First-principles data

| Formula | Case | Functional | Remark | Thermodynamically stable charge state at EF = E_VBM of orthorhombic Hf0.5Zr0.5O2 [e] | Preferred charge state with EF at the bottom of the conduction band of orthorhombic Hf0.5Zr0.5O2 [e] |
|---|---|---|---|---|---|
| O vacancy near the interface of orthorhombic Hf0.5Zr0.5O2(100) on amorphous SiO2 | 3.0 Å into the orthorhombic Hf0.5Zr0.5O2 from interface 1, at a site bonded to 2 Hf + 2 Zr | HISS | one site in one model; shallow levels aren't counted; a nearby site is lower; a lower state of another sort isn't counted | 2 | -2 |